crystal	symmetry	case	functional	remark	result
cubic TiMnFePt	#216	neutral platinum on the iron site, cell size N_atoms = 32	PBEsol	-	mean outward displacement of first-shell atoms from the defect site 0.059 Å; largest displacement of a host atom 0.062 Å
tetragonal LaRhNiGa2	#129	(100) face, 4.3 Å thick film	r2SCAN	-	surface energy per unit area 1.23 J/m²
HfZr2Pd4As4	P1	-	PBEsol	-	average DOS within approximately ±0.4 eV of the Fermi level 0.254 states/eV per atom
monoclinic Ga7PAs2Sb4	#8	substitutional silicon impurity at the arsenic site (site 2 of 2), 1 out of 6	LDA	doubtful: it includes the strain energy of another functional's geometry	substitutional energy 0.97 eV
orthorhombic YScPd	#62	(001) face, 4.2 Å thick film	PBEsol	-	theoretical band gap E_g 0.00 eV
SnGe6Si	I-4	As substituting for Ge (site 2 of 3), 1 in 24	SevenNet-l3i5 (machine-learned potential)	-	substitutional energy 0.18 eV
CuNi2TeO6	R3	Bi substituting for Cu, 1 in 4	r2SCAN	-	total magnetic moment per cell 2 μ_B; largest local spin magnetic moment μ_spin 1.654 μ_B
SrPtAu11	P-1	neutral Au vacancy (site 7 of 7), 26-atom cell, from the pure elements	PBEsol	-	defect formation energy 0.52 eV